{"compound": "Na2SrCaSb2", "space_group": "P-4m2", "system": "1 + 1 superlattice", "method": "DFT-PBEsol", "atomic volume [Å³/atom]": 34.3}
{"compound": "Fe4Co2SiGe", "space_group": "P-4m2", "system": "1 + 1 superlattice", "method": "PBEsol+DMFT", "largest paramagnetic-state d-shell local moment at long times [μB]": 2.479, "largest instantaneous d-shell magnetic moment [μB]": 2.699}